cubic InP(110) covered by ferroelectric orthorhombic HfO2(110) by r²SCAN+rVV10 → ideal work of separation (W_sep) 0.867 J/m², minimum atom–atom distance between film and substrate 2.19 angstrom, dipole-induced potential shift at the interface -1.13 eV